Simulation summary

trigonal Cd1 S2 Sn1 (P-3m1, #164) by PET-OMat-S (machine-learned potential) => G_H 20.90 GPa, aggregate Young's modulus Y (VRH) 56.29 GPa, second-order elastic constant C11 88.58 GPa, second-order elastic constant C12 42.31 GPa, second-order elastic constant C13 42.81 GPa, second-order elastic constant C33 124.5 GPa
tetragonal Au1 Ba1 Ge1 Zn2 (I4mm, #107) by MACE-MPA-0 (machine-learned potential) => lowest zone-centre optic mode frequency (negative when imaginary) 58.53 1/cm
trigonal As2 Lu3 Se1 (P-3m1, #164) by SevenNet-l3i5 (machine-learned potential) => second-order elastic constant C44 52.59 GPa, isotropic Poisson ratio (VRH) 0.275, longitudinal wave velocity of the polycrystalline aggregate 3.822 km s⁻¹, transverse acoustic velocity v_T in polycrystalline form 2.130 km s⁻¹, Debye temperature from elastic wave velocities 247.7 K
rhombohedral cadmium hafnate (CdHfO3) (R-3, #148), at the lattice parameters of CaHfO3 by r2SCAN meta-GGA => G_H 47.10 GPa, aggregate Young's modulus Y (VRH) 127.3 GPa, second-order elastic constant C11 267.7 GPa, second-order elastic constant C12 139.8 GPa, second-order elastic constant C13 83.44 GPa